## CsMgIrF6 in Imma
HSE results
computed min. direct gap: 3.79 eV

## SiH3I in P21/c
r²SCAN+D3 results
formation energy per atom: -0.13 eV atom⁻¹

## LiFeScS3 in P6322
r²SCAN results
largest atom-resolved magnetic moment: 3.42 μ_B
μ_0M_s: 0.00 T
energy advantage of parallel spin alignment over the best alternative arrangement: -121 meV per magnetic atom

## CdSeO3 in R3c
r²SCAN results
magnetic moment per atom: 0.00 μ_B/atom

## K2MoCl4 in P4/mmm
HSEsol results
magnetic moment per atom: 0.00 μ_B/atom

## Ni3Cm4O9 in C2/m
r²SCAN results
computed band gap: 1.75 eV

## As2P2Te in P212121
r²SCAN results
magnetic moment per atom: 0.00 μ_B/atom

## CuBC4N4 in P-43m
r²SCAN results
magnetic moment per atom: 0.00 μ_B/atom

## LuCuS2 in P3m1
r²SCANh results
computed min. direct gap: 3.05 eV
crystal density: 6.43 g/cm³
E_hull (compound itself excluded from the hull): -17 meV per atom

## NH4SF3 in P1
r²SCAN+D4 results
magnetic moment per atom: 0.00 μ_B/atom

## V2Pt in Fm-3m
GGA-PBE results
crystal density: 9.32 g/cm³
E_hull (compound itself excluded from the hull): 676 meV per atom
E_coh per atom: 5.24 eV atom⁻¹
electronic density of states at the Fermi level N(EF): 1.55 per eV per atom

## PdO2 in Pnnm
r²SCAN results
crystal density: 7.33 g/cm³
E_hull (compound itself excluded from the hull): -19 meV per atom
E_coh per atom: 3.71 eV atom⁻¹
observed: PdO2 (rutile, P42/mnm): density 7.44 g/cm³ (powder, pycnometric)

## NdRh6InB2 in Fm-3m
r²SCAN results
E_hull (compound itself excluded from the hull): 31 meV per atom
electronic density of states at the Fermi level N(EF): 0.64 per eV per atom

## NbMo2Al in P42/mmc
r²SCAN results
magnetic moment per atom: 0.00 μ_B/atom

## Tl2TeCl6 in P21/c
r²SCAN+rVV10 results
modulus of rigidity: 6 GPa
Young's modulus: 17 GPa

## LaCu2O4 in C2/c
r²SCAN results
formation energy per atom: -1.85 eV atom⁻¹